First-principles data

1. Cs2Mg2PBi in P4mm: PET-MAD-S 1.6 (machine-learned potential) atomic volume 33.2 Å³ per atom